Simulation summary

Task: estimate the r2SCAN result for B2La3N3Pt2 (I4/mmm, tetragonal).
Answer: wavelength of the dip in reflectivity 560 nm and reflectance R(λ_dip) 26 %

Task: estimate the r2SCAN result for Hf4AuGeN2 (P-6m2).
Answer: wavelength of the dip in reflectivity 390 nm and reflectance R(λ_dip) 45 %

Q: What does r2SCAN give for Fe5Hf4Sc (P4/mmm, tetragonal)?
A: The wavelength of the dip in reflectivity is 490 nm and the reflectance R(λ_dip) is 48 %.

Task: estimate the r2SCAN result for Cu2Ga2Zr (I4/mmm, tetragonal).
Answer: wavelength of the dip in reflectivity 460 nm and reflectance R(λ_dip) 39 %

Q: What does r2SCAN give for Al2Pd (Fm-3m, cubic)?
A: The wavelength of the dip in reflectivity is 420 nm and the reflectance R(λ_dip) is 15 %.

Task: estimate the r2SCAN result for Ag2CuS4Sn (I-4, tetragonal).
Answer: wavelength of the dip in reflectivity 460 nm and reflectance R(λ_dip) 18 %

Task: estimate the r2SCAN result for Ba8In3 (Pm-3m, cubic).
Answer: wavelength of the dip in reflectivity 410 nm and reflectance R(λ_dip) 30 %

Task: estimate the r2SCAN result for BaRh2Zn2 (I4/mmm, tetragonal).
Answer: wavelength of the dip in reflectivity 720 nm and reflectance R(λ_dip) 46 %

Q: What does r²SCAN+rVV10 give for PmPo (Fm-3m, cubic)?
A: The wavelength of the dip in reflectivity is 530 nm and the reflectance R(λ_dip) is 13 %.

Task: estimate the r2SCAN result for CrHfIr2 (P4/mmm, tetragonal).
Answer: wavelength of the dip in reflectivity 500 nm and reflectance R(λ_dip) 47 %

Task: estimate the r²SCAN+rVV10 result for Ag3Se2Te (P21/m, monoclinic).
Answer: wavelength of the dip in reflectivity 640 nm and reflectance R(λ_dip) 28 %

Task: estimate the r2SCAN result for Mg3Ni2Y2 (Cmmm, orthorhombic).
Answer: wavelength of the dip in reflectivity 400 nm and reflectance R(λ_dip) 57 %